Computed values

| compound | space group | system | method | remark | result | expt. |
|---|---|---|---|---|---|---|
| rhombohedral GaAl7O12 | R-3, No. 148 | magnesium substituting for gallium | HSE06 | further charges may be stable | zero phonon line (electron capture at charge 0) 6.78 eV; relaxation energy (electron capture at charge 0) 1.36 eV; mean phonon energy (electron capture at charge 0) 75 meV; lower bound on the Huang Rhys factor (electron capture at charge 0) 18.2; classical barrier to nonradiative capture (electron capture at charge 0) 5.38 eV; emission peak if radiative (electron capture at charge 0) 5.42 eV | - |
| monoclinic C2H3CuN4S(001) slab | P21/c, No. 14 | outermost layer a half-occupied layer of N, subsurface H, from the bulk band edges | HSE06 | - | ionization energy 6.4 eV | - |
| monoclinic hafnium zirconate (HfZrO4) | Pc, No. 7 | titanium–scandium complex (Ti_Hf–Sc_Hf), compositionally ordered alloy | PBE0 | the host may rearrange around Sc_Hf–Ti_Hf(+1) | transition level above valence band (+1/0) 0.87 eV | - |
| hexagonal La2O3 | P-3m1 | (10-10) surface, ending in half a plane of O over LaO, from the bulk band edges | HSE06 | - | electron affinity 0.1 eV | La2O3 (P-3m1): electron affinity 1.9 eV |
| MgZn2(AsO4)2 | P21/c | As vacancy | r2SCAN with HSE06 band edges | - | unpaired electrons (charge -3) 0.00; unpaired electrons (charge -5) 0.00 | - |
| Ba2Bi2O5 | P21/c | (10-1) surface, ending in BaO over Bi | r2SCAN | - | tensile surface stress averaged over directions 0.1 N/m | - |
| YAg3P2S8 | C2/c | (001) surface, ending in P over 2 S and S, from the bulk band edges | HSE06 | - | ionization energy 6.0 eV | - |
| orthorhombic ZrSnS3 | Pnma, No. 62 | tin vacancy, at the chemical potential limit most favorable to the defect | r2SCAN+rVV10 with HSE06 band edges | further charges may be stable | formation energy with Fermi level at valence band top (charge +2) 1.42 eV; formation energy with Fermi level at valence band top (charge 0) 1.81 eV; formation energy with Fermi level at valence band top (charge -1) 2.68 eV; formation energy with Fermi level at valence band top (charge -2) 2.76 eV | - |